Within vdW-DF-cx, Sr2TeSe2 (space group I4/mmm) (at 2 GPa) is found to have a hole mass (harmonic mean over directions) of 0.489 m_e.
Within LMBJ, NaBaHgBi (space group #216) (under biaxial strain of +1.5% in the (111) plane, other dimensions fixed) is found to have a hole mass (harmonic mean over directions) of 0.687 m_e.
K₂TeBr₄I₂ (space group #12) was studied in r²SCAN, where its hole mass (harmonic mean over directions) equals 1.240 m_e.
Within r²SCAN+rVV10, C₃H₅N₃O₈ (space group #36) ((001) plane strained biaxially by -1%) (remark: doubtful) is found to have a hole mass (harmonic mean over directions) of 5.352 m_e.
Zn₄SSe₂Te (space group #25) (external pressure of 2 GPa) was studied in GGA-PBEsol (remark: doubtful), where its hole mass (harmonic mean over directions) equals 0.421 m_e.
Sr₅TaSb₃O₁₅ (space group #156) was studied in r²SCAN, where its hole mass (harmonic mean over directions) equals 1.604 m_e.
Within GGA-PBEsol, Mg₂PbSnSe₄ (space group #10) is found to have a hole mass (harmonic mean over directions) of 0.224 m_e.
AlGaP₂Te₄Se₄ (space group #1) (+1% strain along the [100] axis, no transverse cell relaxation) was studied in r²SCAN, where its hole mass (harmonic mean over directions) equals 0.728 m_e, its energy relative to the unstrained cell equals 0.525 meV/atom and its uniaxial stress, positive in tension equals 0.533 GPa.
carbon dioxide phase I (external pressure of 2 GPa) was studied in r²SCAN+D3(BJ) (remark: doubtful), where its hole mass (harmonic mean over directions) equals 3.550 m_e.
Within r²SCAN+rVV10, C₈H₂₆Al₂N₄ (space group #2) is found to have a hole mass (harmonic mean over directions) of 2.906 m_e.
BaBiSe2F (space group P4/nmm) was studied in WC (remark: doubtful), where its hole mass (harmonic mean over directions) equals 0.311 m_e.
Within r²SCAN, Ca₂CdO₃ (space group #71) (remark: doubtful) is found to have a hole mass (harmonic mean over directions) of 1.165 m_e.
Within r²SCAN, Cu₂SrSe₂ (space group #164) is found to have a hole mass (harmonic mean over directions) of 0.293 m_e.
C₁₂H₈N₂Se₄ (space group #2) was studied in r²SCAN+D3(BJ), where its hole mass (harmonic mean over directions) equals 1.443 m_e, its shear modulus (Hill average) equals 7.25 GPa, its Young's modulus (Hill average) equals 18.83 GPa and its Poisson's ratio (Hill average) equals 0.298.
Within r²SCAN, Zr₃Si₅C₈ (space group #156) is found to have a hole mass (harmonic mean over directions) of 0.229 m_e.
AuS₂Cl (space group #20) (+1% strain along the [100] axis, no transverse cell relaxation) was studied in PBEsol+D3, where its hole mass (harmonic mean over directions) equals 1.570 m_e.
BeAs2 (space group C2/c) (-0.8% biaxial strain in the (001) plane) was studied in r²SCAN, where its hole mass (harmonic mean over directions) equals 0.196 m_e, its energy relative to the unstrained cell equals 1.164 meV/atom and its mean in-plane stress, positive in tension equals -1.213 GPa.
Within r²SCAN, Be₆CdHgSe₈ (space group #216) is found to have a hole mass (harmonic mean over directions) of 0.385 m_e and a median energy of the optical transitions of 6.388 eV.
Al2SiO5 (space group Pnnm) was studied in r²SCAN, where its hole mass (harmonic mean over directions) equals 3.191 m_e.
Within r²SCAN+D3(BJ), phosphorus(III) fluoride (space group #40) (under biaxial strain of +1.5% in the (100) plane, other dimensions fixed) (remark: doubtful) is found to have a hole mass (harmonic mean over directions) of 5.745 m_e.
KGaBr₆ (space group #1) (-3% uniaxial strain parallel to [001]) was studied in DFT-LDA (remark: doubtful), where its hole mass (harmonic mean over directions) equals 2.660 m_e.
Ba₂Lu₂O₅ (space group #46) was studied in PBEsol+D3(BJ) (remark: doubtful), where its hole mass (harmonic mean over directions) equals 0.848 m_e.
Al₆As₅Sb (space group #6) was studied in r²SCAN, where its hole mass (harmonic mean over directions) equals 0.285 m_e and its median energy of the optical transitions equals 4.662 eV.
AlGaS₂Se (space group #36) was studied in vdW-DF-cx, where its hole mass (harmonic mean over directions) equals 0.885 m_e.
Within TASK, HfPtS₄ (space group #1) (external pressure of 3 GPa) is found to have a hole mass (harmonic mean over directions) of 0.948 m_e.
Within GGA-PBEsol, calcium tetraborate (space group #63) is found to have a hole mass (harmonic mean over directions) of 2.726 m_e.
Within r²SCAN, SrPbMgH₆ (space group #156) is found to have a hole mass (harmonic mean over directions) of 0.603 m_e, a shear modulus (Hill average) of 23.57 GPa, a Young's modulus (Hill average) of 57.24 GPa, an elastic constant C11 of 65.82 GPa and an elastic constant C12 of 13.38 GPa.
Within MS0, In₅GaAlN₇ (space group #160) (-0.5% uniaxial strain parallel to [0001]) (remark: doubtful) is found to have a hole mass (harmonic mean over directions) of 0.657 m_e.
Within r²SCAN, Ti₅Pt₄NiGe₅ (space group #160) is found to have a hole mass (harmonic mean over directions) of 0.737 m_e.
Within r²SCAN, Ca₃In₃Sn₂VO₁₄ (space group #150) is found to have a hole mass (harmonic mean over directions) of 4.038 m_e.
Within optB88-vdW, Sn₆H₁₆O₄P₂ (space group #2) ((100) plane strained biaxially by +0.75%) is found to have a hole mass (harmonic mean over directions) of 1.418 m_e.
Within WC, Li9NTe3 (space group Pm-3m) is found to have a hole mass (harmonic mean over directions) of 0.493 m_e.